DFT results

| crystal | space group | case | method | remark | engineering shear strain at peak shear stress [%] |
|---|---|---|---|---|---|
| Pd2Si | P-62m | Fe2P-type, (01-10)[0001] shear, other stress components relaxed | DFT (PBEsol) | not checked against measurements; in r2SCAN an instability sets in before the peak | 15.8 |